Compound	Symmetry	Case	Functional	Electronic DOS in a window of about ±0.2 eV centered on the Fermi energy [states/eV per atom]	Energy difference ΔE with respect to the unstrained lattice [meV/atom]	Longitudinal stress in uniaxial tension (+) or compression (−) [GPa]
Na2Sc2As2O	I4/mmm	uniaxial [001] strain of +3.6%, laterally clamped	r²SCAN	0.058	5.802	2.488